W on Ga's site with added F near the interface of amorphous HfO2 on amorphous InGaZnO4, 2.8 Å into the amorphous InGaZnO4 from interface 1 | hybrid DFT (HSE06) (remark: one site in one model; a lower state of another sort isn't counted; its depth differs with its charge; not checked against measurements) | F binding energy with EF at the valence band edge of a-InGaZnO₄ (free-atom reference, positive = bound) 1.40 eV | energy required to remove the F atom to a free atom, with the Fermi level at midgap of amorphous InGaZnO₄ 2.72 eV | binding energy of F relative to a free F atom (positive if bound), Fermi level at the CBM of amorphous InGaZnO₄ 4.03 eV